GaSeTe (P1, triclinic) by PBEsol (remark: doubtful) -> mean electronic relative permittivity 17.59, long-wavelength refractive index (mean over directions) 4.194
SiO$_2$ (silicon(IV) oxide) (I4$_1$/amd, tetragonal), [100] axis strained by +1%, remaining dimensions unchanged by r2SCAN -> mean electronic relative permittivity 1.817, long-wavelength refractive index (mean over directions) 1.348; vs expt.: unstrained SiO2 (quartz, P3121): refractive index 1.553 (at 589.3 nm, 293 K); unstrained SiO2 (α-quartz, P3121): electronic permittivity 2.4
InGa$_2$Al$_3$N$_6$ (P3m1, trigonal) by PBEsol (remark: doubtful) -> mean electronic relative permittivity 5.592, long-wavelength refractive index (mean over directions) 2.365
C16H16N2S4 (P-1) by r2SCAN -> mean electronic relative permittivity 3.307, long-wavelength refractive index (mean over directions) 1.819